Simulation summary

crystal, symmetry, theory, width of the hyperbolic frequency range [eV], average interband dielectric loss factor ε″ over the 800–2500 nm band
Mg2AgGa3, #25, r²SCAN, 0.00, 35